Computed values

tetragonal SrAg2GaS4(100) slab (space group I-42m, #121), slab thickness = 10.1 Å | r²SCAN+D3(BJ) (remark: doubtful: the cells may differ in a second way, such as a distortion that only some of them made, so their differences needn't come from the stated change) | density of states within about 0.2 eV of the Fermi level 0.420 states/eV per atom
hexagonal BaPtZn (space group P63/mmc, #194) | r2SCAN | density of states within about 0.2 eV of the Fermi level 0.417 states/eV per atom
Ca3Ga4Al2 (space group C2/m), (010) surface, 8.8 Å film | r2SCAN | density of states within about 0.2 eV of the Fermi level 0.554 states/eV per atom
tetragonal Pd4CuAl3(110) slab (space group P4/mmm, #123), slab thickness = 8.6 Å | r²SCAN+SOC (remark: doubtful) | density of states within about 0.2 eV of the Fermi level 0.340 states/eV per atom
HfAg, (001) surface slab, thickness ~13 Å, Zr replacing the outermost Hf atoms | v2-sregTM | density of states within about 0.2 eV of the Fermi level 1.012 states/eV per atom
monoclinic Pt2AuZn6(010) slab (space group C2/m, #12), slab thickness = 7.6 Å | SG4 | density of states within about 0.2 eV of the Fermi level 0.317 states/eV per atom
PdAl, (110) surface slab, thickness ~10 Å, In replacing the outermost Al atoms | BLYP (remark: doubtful) | density of states within about 0.2 eV of the Fermi level 0.400 states/eV per atom
orthorhombic Sc5Bi(100) slab (space group Cmmm, #65), slab thickness = 4.5 Å | r2SCAN | density of states within about 0.2 eV of the Fermi level 1.841 states/eV per atom